Simulation summary

* eriochalcite (CuCl$_{2}$·2H$_{2}$O): r2SCAN+U+rVV10 EFG tensor eigenvalue V$_{zz}$ for Cl 8.87 ×10²¹ V/m², asymmetry parameter of the electric field gradient at Cl 0.38, size of the Cl NMR quadrupolar coupling C$_{Q}$ 17.5 MHz, Cl NQR frequency ν$_{NQR}$ (highest line) 8.97 MHz
* Zn$_{11}$MgCa (space group C2/m): r2SCAN volume 15.9 Å3/atom
* CrMnN4Sr2 (space group Pmmn, no. 59): r2SCAN electron effective mass m* 1.50 m_0
* MnRbSb (space group P4/nmm): r2SCAN+rVV10 shear modulus 14.4 GPa, Young's modulus 36.3 GPa, Poisson ratio 0.26, mass density 4.68 g cm⁻³, incompressibility K 25.2 GPa, universal elastic anisotropy index 1.3
* defect chalcopyrite zinc gallium sulfide (space group I$\bar{4}$): r2SCAN elastic tensor component C$_{11}$ 75.0 GPa, elastic tensor component C$_{12}$ 35.9 GPa, elastic tensor component C$_{13}$ 40.0 GPa, elastic tensor component C$_{33}$ 81.8 GPa, elastic tensor component C$_{44}$ 45.0 GPa, elastic tensor component C$_{66}$ 44.4 GPa
* NpHgBaBr$_{6}$ (space group P312): r2SCAN+rVV10 EFG tensor eigenvalue V$_{zz}$ for Ba 5.12 ×10²¹ V/m², asymmetry parameter of the electric field gradient at Ba 0.00, size of the Ba NMR quadrupolar coupling C$_{Q}$ 29.2 MHz, Ba NQR frequency ν$_{NQR}$ (highest line) 14.6 MHz, EFG tensor eigenvalue V$_{zz}$ for Br 9.88 ×10²¹ V/m², asymmetry parameter of the electric field gradient at Br 0.62
* RhTa$_{2}$C (space group R$\bar{3}$m): r2SCAN N(E$_{F}$) with SOC 0.42 per eV per atom, spin-orbit-corrected cohesive energy E$_{coh}$ 7.55 eV/atom
* ordered LaAu$_{2}$In$_{0.5}$Al$_{1.5}$ (space group P$\bar{4}$m2): r2SCAN EFG tensor eigenvalue V$_{zz}$ for La 6.13 ×10²¹ V/m², asymmetry parameter of the electric field gradient at La 0.12, size of the La NMR quadrupolar coupling C$_{Q}$ 30.5 MHz, La NQR frequency ν$_{NQR}$ (highest line) 6.53 MHz, EFG tensor eigenvalue V$_{zz}$ for In -4.12 ×10²¹ V/m², asymmetry parameter of the electric field gradient at In 0.00
* huntite-type erbium ferroborate (space group R32): r2SCAN+U (remark: 4f levels left out; 4f moments left out) dE_g/dP 14.5 meV/GPa, calculated volume deformation potential of the band gap a$_{V}$ -2.56 eV, calculated volume deformation potential of the minimum direct band gap -2.58 eV, relative change in magnetic moment per unit volumetric strain, (dM/M)/(dV/V) 0.03, incompressibility K 176 GPa
* K3ZnNp2O9 (space group P-3m1): r2SCAN d$_{NN}$(Np–O) 1.97 angstrom, d$_{NN}$(Zn–O) 2.13 angstrom, d$_{NN}$(K–O) 2.88 angstrom
* InZnAg$_{4}$ (space group P4/mmm): r2SCAN real part ε$_{1}$ of the complex permittivity for 633 nm light -13, absorptive part ε$_{2}$ of the complex permittivity for 633 nm light 8.2
* C24H40N2Si2 (space group P-1): r2SCAN+rVV10 energy offset between the first and second valence bands 0.01 eV
* Ca$_{6}$Ge$_{2}$O (space group P2$_{1}$/c): r2SCAN EFG tensor eigenvalue V$_{zz}$ for Ge 4.12 ×10²¹ V/m², asymmetry parameter of the electric field gradient at Ge 0.74, size of the Ge NMR quadrupolar coupling C$_{Q}$ 19.5 MHz, Ge NQR frequency ν$_{NQR}$ (highest line) 3.10 MHz, EFG tensor eigenvalue V$_{zz}$ for O -0.48 ×10²¹ V/m², asymmetry parameter of the electric field gradient at O 0.80
* Sc2Ru3Si (space group P63/mmc): r2SCAN Sc 3d contribution to N(E$_{F}$) in states per eV per Sc atom 0.48, Ru 4d contribution to N(E$_{F}$) in states per eV per Ru atom 0.75, Si 3p contribution to N(E$_{F}$) in states per eV per Si atom 0.25
* Nb$_{3}$SBr$_{6}$Cl (space group P3m1): r2SCAN+rVV10 shifted to the HSE06 gap ordinary refractive index at 589 nm 2.49, n$_{c}$(589 nm) 3.16
* MnBiRbCl$_{6}$ (space group P$\bar{3}$1c): r2SCAN+U+rVV10 avg. spin mag. moment per Mn (own + induced) 5 μB
* Zn$_{5}$Ag$_{4}$Rh (space group P4/mmm): r2SCAN bare conduction-electron plasma energy E$_{p}$ 7.30 eV, smallest principal Drude plasma energy ħω_p 6.82 eV, lowest-energy plasmon 10.67 eV, plasmonic quality factor −ε$_{1}$/ε$_{2}$ at 633 nm 1.8, solar absorptance at zero transmittance 22 %, luminous transmittance of a 10 nm thick film 39 %
* AlNi$_{4}$La$_{2}$Si$_{3}$ (space group P$\bar{4}$m2): r2SCAN plasma frequency ω$_{p}$ 3.84 eV, RMS Fermi velocity 3.65 ×10⁵ m/s, figure of merit ρ$_{0λ}$ 13.2 ×10⁻¹⁶ Ω m², minimum unscreened plasma frequency 2.27 eV, largest principal plasma frequency 4.42 eV, ρ$_{0λ}$ along the best axis 10.0 ×10⁻¹⁶ Ω m²
* La2NiRhO6 (space group C2/m): HSE06 maximum absolute local magnetic moment on Ni (atomic-sphere integration) 1.69 μB, maximum absolute local magnetic moment on Rh (atomic-sphere integration) 0.64 μB, maximum absolute local magnetic moment on O (atomic-sphere integration) 0.10 μB
* ZrPd12Au6 (space group R-3): r2SCAN smallest palladium–palladium separation d$_{min}$ 2.78 angstrom, d$_{NN}$(Pd–Au) 2.80 angstrom, d$_{NN}$(Zr–Pd) 2.80 angstrom
* ordered Ba$_{0.5}$Sr$_{0.5}$Pt$_{5}$ (space group Pmmm): r2SCAN barium 5p occupation number per atom 6.0, Ba 5p-band center vs. E$_{F}$ (occupied states) -12.54 eV, platinum 5d occupation number per atom 9.0, Pt 5d-band center vs. E$_{F}$ (occupied states) -3.06 eV
* ordered Ga$_{0.5}$Al$_{0.5}$Se$_{0.5}$S$_{0.5}$ (space group P3m1): r2SCAN+rVV10 ab-plane hole mass 3.1 m_0, hole effective mass along [001] 0.22 m_0
* Mn$_{2}$Gd$_{3}$C$_{6}$ (space group P6$_{3}$/m): r2SCAN relative change in magnetic moment per unit volumetric strain, (dM/M)/(dV/V) 0.43, incompressibility K 132 GPa
* V6Mo2Mn (space group C2/m): r2SCAN heat of formation -0.06 eV/atom
* Ag$_{5}$CuSc$_{6}$ (space group Immm): r2SCAN bare conduction-electron plasma energy E$_{p}$ 4.81 eV, smallest principal Drude plasma energy ħω_p 4.71 eV, lowest-energy plasmon 11.32 eV, plasmonic quality factor −ε$_{1}$/ε$_{2}$ at 633 nm 0.35, solar absorptance at zero transmittance 41 %, luminous transmittance of a 10 nm thick film 53 %
* Ir$_{12}$Fe$_{3}$Cr (space group P4/mmm): r2SCAN d$_{NN}$(Fe–Ir) 2.65 angstrom, d$_{NN}$(Cr–Ir) 2.68 angstrom, smallest iridium–iridium separation d$_{min}$ 2.68 angstrom
* Al$_{2}$La$_{5}$Te$_{2}$ (space group Cmce): r2SCAN+rVV10 mean Bader atomic volume of lanthanum 27.1 Å³, mean Bader atomic volume of aluminum 33.7 Å³, mean Bader atomic volume of tellurium 42.4 Å³
* PaMg$_{3}$Li$_{2}$Se$_{6}$ (space group C2/m): r2SCAN shifted to the HSE06 gap calculated onset–gap separation (E$_{onset}$ − E$_{gap}$) 0.49 eV, E$_{onset}$ (direct absorption, α = 10/μm) 4.51 eV, direct optical absorption coefficient α at λ = 589 nm 0.00 per μm, maximum theoretical PV efficiency for a 0.5-micrometer-thick absorber (direct absorption only) 2.8 %
* SnNbTa$_{14}$ (space group Cmmm): r2SCAN smallest tantalum–tantalum separation d$_{min}$ 2.78 angstrom, d$_{NN}$(Ta–Nb) 2.86 angstrom, d$_{NN}$(Ta–Sn) 2.88 angstrom
* Rb$_{2}$N$_{2}$Se (space group C2/c): r2SCAN+rVV10 shifted to the HSE06 gap calculated onset–gap separation (E$_{onset}$ − E$_{gap}$) 0.18 eV, E$_{onset}$ (direct absorption, α = 10/μm) 2.75 eV, direct optical absorption coefficient α at λ = 589 nm 0.00 per μm, maximum theoretical PV efficiency for a 0.5-micrometer-thick absorber (direct absorption only) 8.2 %
* Y$_{2}$H$_{2}$Br$_{3}$Cl (space group P3m1): r2SCAN+rVV10 energy offset between the first and second valence bands 0.26 eV
* InGaF4 (space group C2/c): r2SCAN+rVV10 size of the Ga NMR quadrupolar coupling C$_{Q}$ 23.9 MHz, Ga NQR frequency ν$_{NQR}$ (highest line) 13.6 MHz